DFT results

r²SCAN with HSE06 band edges predicts that Nb on Si's site in Si2ON2 (space group Cmc21) has a (+/0) donor level above the valence band of 3.31 eV, a (+/0) donor level below the conduction band of 3.30 eV, a (0/-) acceptor level above the valence band of 4.78 eV, a (0/-) acceptor level below the conduction band of 1.83 eV, a (-/2-) double acceptor level above the valence band of 5.53 eV and a (-/2-) double acceptor level below the conduction band of 1.07 eV.
HSE06 predicts that a Pm-on-Ni substitution (Pm(Ni)) in Cs2Ni3S4 (space group P63/mmc) (remark: 4f levels left out) has a (+/0) donor level above the valence band of 1.16 eV, a (+/0) donor level below the conduction band of 1.22 eV, a (0/-) acceptor level above the valence band of 2.04 eV and a (0/-) acceptor level below the conduction band of 0.34 eV.
r²SCAN+U gives Cr2(SO4)3 (space group R-3) (at 600 K) a lattice contribution to the thermal conductivity of 1.8 W/(m K), an isotope-pure lattice thermal conductivity (LTC) of 1.8 W/(m K), a κph with boundary scattering for 100 nm grains of 1.7 W/(m K), a thermal diffusivity of the lattice of 0.64 mm²/s and a heat-capacity-weighted anharmonic linewidth-to-frequency ratio in percent of 3.4.
r²SCAN + spin-orbit coupling predicts that CrRh (space group C2/m) has an orbital moment per Cr atom for M ∥ [−0.14 1 −0.51] of 0.008 μB, an orbital moment per Rh atom for M ∥ [−0.14 1 −0.51] of 0.012 μB, an orbital moment per Cr atom for M ∥ [1 0.37 0.05] of 0.000 μB and an orbital moment per Rh atom for M ∥ [1 0.37 0.05] of 0.010 μB.